Simulation summary

At the RPBE-D3//r2SCAN+rVV10 level, NF3 adsorbed on amorphous Si3N4 with 4.3 NH2 and 4.3 NH per nm² (coverage 0.86 per nm², reacted: split into N2 (with N from the surface, unbound), 2 × F (on Si) and HF (with H from the surface, unbound), 3 F-N bonds opened) (remark: not checked against measurements; one small patch, and a learned potential made the glass; the surface is metastable, as it has a lower form; other products may be lower) shows a reactive adsorption energy from the gas (negative if exothermic) of -7.96 eV.

According to CCSD(T)//PBE0-D3(BJ), gaseous TiF4 (10 Pa in 100 Pa N₂) (remark: not checked against measurements) has a log₁₀ of the equilibrium monomer fraction on a formula-unit basis at 100 °C of 0.0, a log₁₀ of the equilibrium monomer fraction on a formula-unit basis at 200 °C of 0.0, a log₁₀ of the equilibrium monomer fraction on a formula-unit basis at 300 °C of 0.0 and a log₁₀ of the equilibrium monomer fraction on a formula-unit basis at 400 °C of 0.0.

According to ωB97M-V/SMD//B3LYP-D4 with no outer waters, the aqueous half-reaction [Fe(OH)3(H2O)3] + H⁺ + e⁻ ⇌ [Fe(OH)2(H2O)3] + H2O (remark: this method missed its lab check; the method's mean absolute error on like measurements is 0.49 V) has an E⁰ vs. standard hydrogen electrode of 0.80 V.

At the r2SCAN + T-matrix and Boltzmann transport level, the Ga_C defect in 4H-SiC [P6₃mc, No. 186] (polytype 4H, site C_h, q = -1, N_def = 1E20 cm^-3, carrier scattering excluded, direction-averaged) (remark: this method missed its lab check on dopants that give free carriers) shows a lattice thermal conductivity κ_L at 300 K in the mass-only approximation for defect scattering of 206 W/m-K.